Computed values

compound & space group & method & calculated bandgap energy [eV] \\
\hline
NbCoAs & Pnma & PBEsol+DMFT & 0.00 \\